Simulation summary

At the rSCAN level, the titanium gallium nitride TiGaN₂ [#123] (remark: doubtful: the cell and its end members may not have kept one structure) shows a GaN–TiN mixing energy (Fm-3m endmembers as reference) of 159.0 meV atom⁻¹.